First-principles data

At the r2SCAN level, TmOs2Si2 [I4/mmm] shows an optical absorption per unit volume of a small spherical particle in water between 400 and 700 nm of 19 μm²/μm³ and an optical absorption per unit volume of a small spherical particle in water between 700 and 1350 nm of 8.0 μm²/μm³.